With harmonic transition-state theory on optB88-vdW//rev-vdW-DF2, we obtain for the reaction Ru(tmm)(CO)3* → Ru(CH2C(CH)CH2)(CO)3* + H* on Ru(10-15) precovered with 8.9 O per nm² (1.69 nm² cell, tmm: trimethylenemethane) (remark: the same calculation in rev-vdW-DF2 missed its lab check on clean surfaces' barriers; the layer rearranges into a higher form than its reference, and a lower one may exist; an adsorbed state may be short-lived; the layer has a lower arrangement that the search missed; the search may have missed a lower arrangement of the layer; the barrier may be too low, as DFT didn't follow the whole path; may be too fast, as any rise to the separated fragments isn't counted) a 200 °C forward rate constant, log10(k/s⁻¹) of -0.3, a 300 °C forward rate constant, log10(k/s⁻¹) of 2.1 and a 400 °C forward rate constant, log10(k/s⁻¹) of 3.7. Calculations on the reaction IrF6* + Si* → IrF5* + SiF* on Ir(100) with harmonic transition-state theory on optB88-vdW//rev-vdW-DF2 (remark: the same calculation in rev-vdW-DF2 missed its lab check on barriers; the path may rise further; only an estimate, as no saddle converged) yield a log10 of the forward rate constant in site⁻¹ s⁻¹ at 200 °C and unit coverages of 11.2, a log10 of the forward rate constant in site⁻¹ s⁻¹ at 300 °C and unit coverages of 11.4, a log10 of the forward rate constant in site⁻¹ s⁻¹ at 400 °C and unit coverages of 11.5 and a log10 of the reverse rate coefficient in s⁻¹ per surface site at 300 °C, for unit coverages of the reacting species of -15.2. Calculations on the reaction ScCp2Cl* → ScCp2* + Cl* on Al/Sc-terminated Al3Sc(111) precovered with 6.9 CH3 per nm² (2.03 nm² cell) with harmonic transition-state theory on optB88-vdW//rev-vdW-DF2 (remark: the same calculation in rev-vdW-DF2 missed its lab check on clean surfaces' barriers; may be too fast, as any rise to the separated fragments isn't counted) yield a 200 °C forward rate constant, log10(k/s⁻¹) of 0.8, a 300 °C forward rate constant, log10(k/s⁻¹) of 2.8, a 400 °C forward rate constant, log10(k/s⁻¹) of 4.3 and a log10 of the reactive sticking probability at 300 °C, assuming no blocking by the layer of -6.8. Calculations on the reaction Al(N(CH3)2)(Me-amd)* → Al(Me-amd)* + N(CH3)2* on Al/Cu-terminated θ-CuAl2(101) (Me-amd: N,N'-dimethylacetamidinate) with harmonic transition-state theory on r2SCAN+rVV10//rev-vdW-DF2 (remark: the same calculation in rev-vdW-DF2 missed its lab check on barriers) yield a 200 °C forward rate constant, log10(k/s⁻¹) of 4.9, a 300 °C forward rate constant, log10(k/s⁻¹) of 6.4, a 400 °C forward rate constant, log10(k/s⁻¹) of 7.5 and a log10 of the reverse rate coefficient in s⁻¹ per surface site at 300 °C, for unit coverages of the reacting species of 8.1. Calculations on SiHCl3(a) → SiCl3(a) + H(a) on Si-terminated t-MoSi2(112) predosed to a coverage of 16.9 F atoms/nm² (lateral cell area: 1.24 nm²) with harmonic transition-state theory on r2SCAN+rVV10//rev-vdW-DF2 (remark: the same calculation in rev-vdW-DF2 missed its lab check on clean surfaces' barriers; the surface itself rearranges; the layer has a lower arrangement that the search missed; the layer rearranges into a higher form than its reference, and a lower one may exist; may include a further rebuilding of the surface; further bonds break past the saddle) yield a 200 °C forward rate constant, log10(k/s⁻¹) of -27.0, a 300 °C forward rate constant, log10(k/s⁻¹) of -20.1 and a 400 °C forward rate constant, log10(k/s⁻¹) of -15.3. Calculations on the CoH(PF3)4* → Co(PF3)4* + H* elementary reaction on Si-terminated CoSi2 ((111) facet) with an H precoverage of 8.1 per nm² (lateral cell area: 1.49 nm²) with harmonic transition-state theory on optB88-vdW//rev-vdW-DF2 (remark: the same calculation in rev-vdW-DF2 missed its lab check on clean surfaces' barriers; the layer has a lower arrangement that the search missed; may be too fast, as any rise to the separated fragments isn't counted) yield a 200 °C forward rate constant, log10(k/s⁻¹) of 11.1, a 300 °C forward rate constant, log10(k/s⁻¹) of 11.5, a 400 °C forward rate constant, log10(k/s⁻¹) of 11.7 and a log10 of the reactive sticking probability at 300 °C, assuming no blocking by the layer of 0.0. Calculations on the reaction SiH3Cl* → SiH2Cl* + H* on Si-terminated tetragonal WSi2(112) precovered with 16.9 F per nm² (1.24 nm² cell) with harmonic transition-state theory on RPBE//rev-vdW-DF2 (remark: the surface itself rearranges; the layer has a lower arrangement that the search missed; the barrier may be too high, as the path starts above the reactants' lowest state; the layer rearranges into a higher form than its reference, and a lower one may exist; may include a further rebuilding of the surface; the reactant is unbound in this method, so this means little) yield a 200 °C forward rate constant, log10(k/s⁻¹) of -23.3, a 300 °C forward rate constant, log10(k/s⁻¹) of -17.3 and a 400 °C forward rate constant, log10(k/s⁻¹) of -13.1. With harmonic transition-state theory on optB88-vdW//rev-vdW-DF2, we obtain for the reaction Rh(CH2CHCHCH2)(Cp)* → Rh(CH2CHCCH2)(Cp)* + H* on Rh(111) precovered with 1.9 (Cp) per nm² (lateral cell area: 1.57 nm²) (remark: the same calculation in rev-vdW-DF2 missed its lab check on clean surfaces' barriers; an adsorbate's ring lies on the surface, and has nearly left its metal; an adsorbed state may be short-lived; DFT didn't follow the whole path; may be too fast, as any rise to the separated fragments isn't counted) a 200 °C forward rate constant, log10(k/s⁻¹) of 4.1, a 300 °C forward rate constant, log10(k/s⁻¹) of 5.5 and a 400 °C forward rate constant, log10(k/s⁻¹) of 6.5. Calculations on Si3H8(ads) → SiH3SiHSiH3(ads) + H(ads) on Si-terminated Mo3Si(110), N(CH3)2-precovered at 3.7 nm⁻² (lateral cell area: 1.35 nm²) with harmonic transition-state theory on r2SCAN+rVV10//rev-vdW-DF2 (remark: the same calculation in rev-vdW-DF2 missed its lab check on clean surfaces' barriers; the layer rearranges into a higher form than its reference, and a lower one may exist; an adsorbate has partly split; the search may have missed a lower arrangement of the layer) yield a 200 °C forward rate constant, log10(k/s⁻¹) of 13.0, a 300 °C forward rate constant, log10(k/s⁻¹) of 13.1, a 400 °C forward rate constant, log10(k/s⁻¹) of 13.1 and a log10 of the reverse rate coefficient in s⁻¹ per surface site at 300 °C, for unit coverages of the reacting species of 8.1. With harmonic transition-state theory on r2SCAN+rVV10//rev-vdW-DF2, we obtain for SiH2Cl2* → SiH2Cl* + Cl* on Br-precovered, Si-terminated NbSi2(10-12) (6.5 Br/nm²) (lateral cell area: 1.53 nm²) (remark: the same calculation in rev-vdW-DF2 missed its lab check on clean surfaces' barriers; the surface itself rearranges; an adsorbed state may be short-lived; the layer rearranges into a higher form than its reference, and a lower one may exist; only an estimate, as no saddle converged) a 200 °C forward rate constant, log10(k/s⁻¹) of -3.1, a 300 °C forward rate constant, log10(k/s⁻¹) of -0.7 and a 400 °C forward rate constant, log10(k/s⁻¹) of 1.0. With harmonic transition-state theory on rev-vdW-DF2, we obtain for the elementary step NiCl2* → NiCl* + Cl* on NiSi(111) (Ni/Si termination, H precoverage 2.6 nm⁻²) (lateral cell area: 1.16 nm²) (remark: this method missed its lab check on clean surfaces' barriers; the layer rearranges into a higher form than its reference, and a lower one may exist; it may split as it lands) a 200 °C forward rate constant, log10(k/s⁻¹) of 7.0, a 300 °C forward rate constant, log10(k/s⁻¹) of 8.0 and a 400 °C forward rate constant, log10(k/s⁻¹) of 8.6. With harmonic transition-state theory on optB88-vdW//rev-vdW-DF2, we obtain for the reaction NH3* → NH2* + H* on Mo(321) precovered with 7.2 Cl per nm² (1.11 nm² cell) (remark: the same calculation in rev-vdW-DF2 missed its lab check on clean surfaces' barriers) a 200 °C forward rate constant, log10(k/s⁻¹) of 2.8, a 300 °C forward rate constant, log10(k/s⁻¹) of 4.5, a 400 °C forward rate constant, log10(k/s⁻¹) of 5.7 and a log10 of the reverse rate coefficient in s⁻¹ per surface site at 300 °C, for unit coverages of the reacting species of -1.3. With harmonic transition-state theory on r2SCAN+rVV10//rev-vdW-DF2, we obtain for the elementary step cyclo[C(CHO)CHCHCHCH]* → cyclo[C(CO)CHCHCHCH]* + H* on the Pt(111) surface (remark: the same calculation in rev-vdW-DF2 missed its lab check on barriers) a 200 °C forward rate constant, log10(k/s⁻¹) of 8.6, a 300 °C forward rate constant, log10(k/s⁻¹) of 9.5, a 400 °C forward rate constant, log10(k/s⁻¹) of 10.2 and a log10 of the reverse rate coefficient in s⁻¹ per surface site at 300 °C, for unit coverages of the reacting species of 3.5. With harmonic transition-state theory on optB88-vdW//rev-vdW-DF2, we obtain for the reaction SiH2I2* → SiHI2* + H* on Si-terminated C54-TiSi2(111) precovered with 10.3 Cl per nm² (1.36 nm² cell) (remark: the same calculation in rev-vdW-DF2 missed its lab check on clean surfaces' barriers; the surface itself rearranges; the layer rearranges into a lower form than its reference; the layer has a lower arrangement that the search missed; counts from the reactant's rearranged layer; may include a further rebuilding of the surface; the barrier may be too low, as DFT didn't follow the whole path) a 200 °C forward rate constant, log10(k/s⁻¹) of -4.3, a 300 °C forward rate constant, log10(k/s⁻¹) of -1.2 and a 400 °C forward rate constant, log10(k/s⁻¹) of 0.9. With harmonic transition-state theory on rev-vdW-DF2, we obtain for dissociation of adsorbed cyclo[CH2CH2CH2CH2CH2] into adsorbed cyclo[CH2CH2CH2CH2CH] and adsorbed H on the Al/Cu-terminated η2-CuAl(001) slab (axis convention b < c < a) (remark: this method missed its lab check on barriers) a 200 °C forward rate constant, log10(k/s⁻¹) of 0.0, a 300 °C forward rate constant, log10(k/s⁻¹) of 2.0, a 400 °C forward rate constant, log10(k/s⁻¹) of 3.5, a log10 of the reverse rate coefficient in s⁻¹ per surface site at 300 °C, for unit coverages of the reacting species of 1.1 and a log10 of the reaction probability per incident gas molecule at 300 °C of -10.1. Calculations on COOH* dissociation into CO* and OH* on the Hf/N-terminated HfN(100) surface with harmonic transition-state theory on rev-vdW-DF2 (remark: this method missed its lab check on barriers) yield a 200 °C forward rate constant, log10(k/s⁻¹) of 8.5, a 300 °C forward rate constant, log10(k/s⁻¹) of 9.2, a 400 °C forward rate constant, log10(k/s⁻¹) of 9.7 and a log10 of the reverse rate coefficient in s⁻¹ per surface site at 300 °C, for unit coverages of the reacting species of 0.8. Calculations on the reaction SiF4* → SiF3* + F* on Si-terminated PtSi(011) (axes b < a < c) precovered with 10.1 Si per nm² (1.58 nm² cell) with harmonic transition-state theory on r2SCAN+rVV10//rev-vdW-DF2 (remark: the same calculation in rev-vdW-DF2 missed its lab check on clean surfaces' barriers) yield a 200 °C forward rate constant, log10(k/s⁻¹) of 2.6, a 300 °C forward rate constant, log10(k/s⁻¹) of 4.2, a 400 °C forward rate constant, log10(k/s⁻¹) of 5.3, a log10 of the reverse rate coefficient in s⁻¹ per surface site at 300 °C, for unit coverages of the reacting species of -1.7 and a log10 of the reaction probability per incident gas molecule at 300 °C of -8.4. With harmonic transition-state theory on optB88-vdW//rev-vdW-DF2, we obtain for the reaction Zr(CH3CH(CH2)CH3)I3* → Zr(CH3C(CH2)CH3)I3* + H* on Al-terminated D023-ZrAl3(110) (remark: the same calculation in rev-vdW-DF2 missed its lab check on barriers; the barrier may be too low, as DFT didn't follow the whole path) a 200 °C forward rate constant, log10(k/s⁻¹) of 8.3, a 300 °C forward rate constant, log10(k/s⁻¹) of 9.2, a 400 °C forward rate constant, log10(k/s⁻¹) of 9.8 and a log10 of the reverse rate coefficient in s⁻¹ per surface site at 300 °C, for unit coverages of the reacting species of 8.6. Calculations on CH3N(CH3)CH2CH2* dissociation to N(CH3)2* + C2H4* on Ni2Al3(10-11)-Al with harmonic transition-state theory on optB88-vdW//rev-vdW-DF2 (remark: the same calculation in rev-vdW-DF2 missed its lab check on barriers) yield a 200 °C forward rate constant, log10(k/s⁻¹) of 3.0, a 300 °C forward rate constant, log10(k/s⁻¹) of 5.1, a 400 °C forward rate constant, log10(k/s⁻¹) of 6.6 and a log10 of the reverse rate coefficient in s⁻¹ per surface site at 300 °C, for unit coverages of the reacting species of -4.5. Calculations on the surface reaction BH3(ads) + Cl(ads) → BH2(ads) + HCl(ads) on W(110) with harmonic transition-state theory on RPBE//rev-vdW-DF2 yield a log10 of the forward rate constant in site⁻¹ s⁻¹ at 200 °C and unit coverages of -6.6, a log10 of the forward rate constant in site⁻¹ s⁻¹ at 300 °C and unit coverages of -2.7, a log10 of the forward rate constant in site⁻¹ s⁻¹ at 400 °C and unit coverages of 0.0 and a log10 of the reverse rate coefficient in s⁻¹ per surface site at 300 °C, for unit coverages of the reacting species of 11.4. Calculations on the reaction SiCl(CH3)3* → SiCl(CH3)2* + CH3* on Ni(111) with harmonic transition-state theory on rev-vdW-DF2 (remark: this method missed its lab check on barriers; a lower path, on which other bonds change too, may exist) yield a 200 °C forward rate constant, log10(k/s⁻¹) of -3.0, a 300 °C forward rate constant, log10(k/s⁻¹) of -0.5, a 400 °C forward rate constant, log10(k/s⁻¹) of 1.2, a log10 of the reverse rate coefficient in s⁻¹ per surface site at 300 °C, for unit coverages of the reacting species of -4.9 and a log10 of the reaction probability per incident gas molecule at 300 °C of -11.8. With harmonic transition-state theory on optB88-vdW//rev-vdW-DF2, we obtain for the elementary step AlCl3* → AlCl2* + Cl* on NiAl(110) (Al/Ni termination) precovered with 3.7 cyclopentadienyl (Cp) per nm² (lateral cell area: 1.64 nm²) (remark: the same calculation in rev-vdW-DF2 missed its lab check on clean surfaces' barriers; an adsorbed state may be short-lived; the saddle has no imaginary mode on a rigid slab; may be too fast, as any rise to the separated fragments isn't counted) a 200 °C forward rate constant, log10(k/s⁻¹) of -2.1, a 300 °C forward rate constant, log10(k/s⁻¹) of 0.3 and a 400 °C forward rate constant, log10(k/s⁻¹) of 2.0. With harmonic transition-state theory on RPBE//rev-vdW-DF2, we obtain for adsorbed NH3 + adsorbed O → adsorbed NH2 + adsorbed OH on Si-terminated Mo5Si3(110) (remark: the barrier may be too low, as DFT didn't follow the whole path) a log10 of the forward rate constant in site⁻¹ s⁻¹ at 200 °C and unit coverages of 3.3, a log10 of the forward rate constant in site⁻¹ s⁻¹ at 300 °C and unit coverages of 4.8, a log10 of the forward rate constant in site⁻¹ s⁻¹ at 400 °C and unit coverages of 5.8 and a log10 of the reverse rate coefficient in s⁻¹ per surface site at 300 °C, for unit coverages of the reacting species of 4.1. With harmonic transition-state theory on rev-vdW-DF2, we obtain for the reaction SiH3Cl* → SiH2Cl* + H* on Si-terminated IrSi(011) (axes b < a < c) precovered with 2.5 CH2CHCH2 per nm² (1.57 nm² cell) (remark: this method missed its lab check on clean surfaces' barriers; the layer rearranges into a higher form than its reference, and a lower one may exist; DFT didn't follow the whole path) a 200 °C forward rate constant, log10(k/s⁻¹) of 7.7, a 300 °C forward rate constant, log10(k/s⁻¹) of 8.3, a 400 °C forward rate constant, log10(k/s⁻¹) of 8.7, a log10 of the reverse rate coefficient in s⁻¹ per surface site at 300 °C, for unit coverages of the reacting species of -8.7 and a log10 of the reactive sticking probability at 300 °C, assuming no blocking by the layer of -4.5.